HISS predicts that rhombohedral Al3Ta2Ti2 [R-3m] has a volume per atom of 16.4 A^3/atom.
r²SCAN predicts that rhombohedral BiO6SbSr2 [R-3] has a volume per atom of 14.8 A^3/atom.